Simulation summary

We ran r2SCAN+rVV10 on wurtzite GaN with Sc on 41.7% of the cation sites ((0001) film at -1% biaxial strain, one quasi-random Ga28Sc20N48 cell) and found that its mean Bader net atomic charge on gallium is 1.64 e, its mean Bader net atomic charge on scandium is 1.88 e and its mean Bader net atomic charge on nitrogen is -1.74 e.

We ran DFT (LDA) on sphalerite-type GaN with 8.33% Be occupancy of the cation sites and 8.33% O occupancy of the anion sites (zero stress, one Ga44Be4N44O4 special quasirandom structure (SQS)) (remark: not checked against measurements) and found that its total energy relative to the wurtzite structure is 4.1 meV per formula unit.

We ran ωB97X-D3(BJ) on gaseous GaH(OiPr)⁻ (singlet, anion of: hydrido(isopropoxo)gallium) and found that its ZPE correction is 2.770 eV.

When the reaction HfCl4 → HfCl3* + Cl* at a full inhibitor layer of methanethiol (bound by MeSH → CH3S* + ½ H2; 6.3 per nm²), less one molecule per cell, on bare (0001) face of ruthenium (A = 1.57 nm² per cell) is calculated with optB88-vdW//r2SCAN+rVV10 (remark: not checked against measurements; the inhibitors move aside, over an unknown barrier), the adsorbed-product state energy with respect to the isolated reactants is -1.38 eV.

When the gas-phase dissociative ionization e⁻ + SnCl3(NHtBu) → SnCl2(NHtBu) + Cl⁺ + 2 e⁻ is calculated with PBE0-D3(BJ)//ωB97X-D3(BJ) (remark: not checked against measurements), the 0 K thermochemical threshold energy is 16.45 eV.

When the gas-phase reaction HfCp(NMe2)3 + H2O → Hf(NMe2)3(OH) + CpH is calculated with ωB97M(2)//PBE0-D3(BJ) (remark: not checked against measurements), the heat of reaction at 298 K (ΔH, negative if exothermic) is 31.2 kJ mol⁻¹.

We ran ωB97X-D3(BJ) on the gas-phase ligand exchange TiF4 + Al(CH3)3 → Ti(CH3)F3 + Al(CH3)2F and found that its molar reaction entropy Δ_rS at T = 298 K and p = 1 bar is 23.2 J/(mol K) and its change in zero-point energy on reaction is -0.5 kJ mol⁻¹.

When the [Au(C2H8N2)(H2O)2]³⁺ complex in water (square planar, singlet, ligand bound by 2 amine N; ligand, in any protonation state: ethylenediamine) is calculated with B3LYP-D4/C-PCM with 12 explicit outer waters, the mean Au–N_amine distance is 2.023 angstrom, the mean gold–oxygen distance for inner-sphere water ligands is 2.038 angstrom, the number of hydrogen bonds accepted from the solute by outer-shell water molecules is 8 and the number of hydrogen bonds accepted from outer-sphere water molecules is 0.00.

When the K–La pair (neutral atoms, isolated) (lowest-energy electronic solution found, vs. two non-interacting atoms) is calculated with scalar-relativistic PBE0 (remark: not checked against measurements), the pair interaction energy at an interatomic distance of 0.6 Å is 1019.7 eV, the pair interaction energy at an interatomic distance of 0.7 Å is 611.1 eV, the pair interaction energy at an interatomic distance of 0.8 Å is 392.3 eV, the pair interaction energy at an interatomic distance of 0.9 Å is 264.0 eV, the pair interaction energy at an interatomic distance of 1 Å is 181.3 eV and the pair interaction energy at an interatomic distance of 1.1 Å is 123.6 eV.

When the gas-phase dissociation Nb(OEt)4 → Nb(OEt)3 + OEt is calculated with r2SCAN-D4//ωB97X-D3(BJ) (remark: not checked against measurements; a structure keeps a stray imaginary mode), the dissociation energy at 0 K is 3.94 eV.

When Ni in an interstitial position in polar orthorhombic ZrO2 is calculated with DFT (r2SCAN), the Bader charge of the Ni atom in charge state +4 is 1.45 e, the Bader charge of the Ni atom in charge state +3 is 1.30 e, the Bader charge of the Ni atom in charge state +2 is 1.15 e, the Bader charge of the Ni atom in charge state +1 is 0.72 e, the Bader charge of the Ni atom in charge state 0 is 0.34 e and the Bader charge of the Ni atom in charge state -2 is -0.23 e.

When the gas-phase dissociation IrCp(CO)(PMe3) → IrCp(PMe3) + CO is calculated with r2SCAN-D4//ωB97X-D3(BJ) (remark: not checked against measurements), the dissociation energy at 0 K is 3.36 eV.

We ran ωB97M-V/C-PCM//B3LYP-D4 on the aqueous cleavage of the B-N bond of B(OH)2-NHB(NH2)2 (a cluster model of boron nitride) by water (helped by H3PO4) (1 M etchant, 3 more waters treated explicitly, associative channel) (remark: this method missed its lab check; in ωB97M-V/SMD it lies below a neighboring minimum, so is no barrier from that side) and found that its ΔG of TS2 vs. separated reactants (H transfer, 25 °C) is 37.8 kJ mol⁻¹.

We ran rev-vdW-DF2//r2SCAN+rVV10 on the reaction O-H* + SiMe3(NMe2) → O-SiMe3* + HNMe2 (first ligand exchange) on GaN(0001), with OH on three in four of the top Ga atoms and H2O on the rest (A = 1.05 nm² per surface cell) (remark: not checked against measurements; the polar slab has an unscreened field) and found that its E_ads before reaction (negative = bound) is -0.59 eV, its reaction energy from separated reactants to separated products is -0.44 eV, its reaction energy from separated reactants to adsorbed products, before desorption is -0.72 eV and its ΔE_des of the gaseous product is 0.28 eV.

When an O atom (bonded to 2 In and 1 Ga; 3.67 Å from the defect) at an O vacancy (charge 0; the missing O was bonded to 2 In and 1 Zn; nearest metals In at 1.7 Å, In at 2.0 Å, Zn at 2.6 Å, Ga at 3.4 Å and Ga at 3.7 Å) in InGaZnO4 (amorphous) is calculated with DFT (r2SCAN) (remark: such values missed their lab check; a learned potential made the glass), the ¹⁷O quadrupole coupling constant (C_Q) is 5.92 MHz and the asymmetry η_Q of the quadrupole coupling tensor is 0.39.

We ran DFT (PBEsol) on the step along [001] on the (110) surface of cubic NiAl (space group Pm-3m) (unreconstructed single-layer step, vicinal (210) surface, terrace width 6.1 Å, second most stable edge termination in PBEsol at mid-range chemical potentials, lowest-coordinated atom Ni (CN 8), deficit of 0.5 Al atoms per period relative to bulk and terraces, for the Ni atom with CN 8 (cutoff 2.98 Å)) and found that its displacement u_⊥ from the bulk lattice site (normal to the vicinal plane, positive outwards) is -0.16 angstrom, its average relative bond-length change Δd/d_bulk is -2.4 % and its occupied d-band center relative to the Fermi level is -1.55 eV.